* a-SiO2 with an OH site density of 4.1 sites/nm², reaction [C4H9O3P]H* + Hf(MeCp)2Me(OMe) → [C4H9O3P]Hf(MeCp)2(OMe)* + CH4 (Hf(MeCp)2Me(OMe) = methoxo(methyl)bis(methylcyclopentadienyl)hafnium) at a full inhibitor layer of butylphosphonic acid (bound by BuPO3H2 + OH* → PC4H10O3* + H2O; 3.4 per nm²), less one molecule per cell,, at a gas pressure of 10 Pa, in a 1.45 nm² simulation cell: transition-state theory on ωB97M-V//r2SCAN+rVV10 (remark: not checked against measurements; one patch of a glass that a learned potential made; the slab has a lower form; with estimated vibrations) Arrhenius activation energy of desorption of the gaseous product (250 °C) 0.23 eV, log10 of the rate constant of desorption of the gaseous product in s⁻¹ (250 °C) 12.4
* NH2/NH-terminated amorphous Si3N4 (4.3 NH2/nm², 4.3 NH/nm²), reaction NH2* + triazole → C2H2N3* + NH3 (triazole = 1,2,4-triazole), at a gas pressure of 10 Pa, in a 1.16 nm² simulation cell: transition-state theory on r2SCAN+rVV10 (remark: not checked against measurements; its edge-sharing tetrahedra may be unusually reactive; one patch of a glass that a learned potential made; the slab has a lower form) Arrhenius activation energy of desorption of the gaseous product (250 °C) 0.34 eV, log10 of the prefactor of desorption of the gaseous product in s⁻¹ (250 °C) 14.8, log10 of the rate constant of desorption of the gaseous product in s⁻¹ (250 °C) 11.5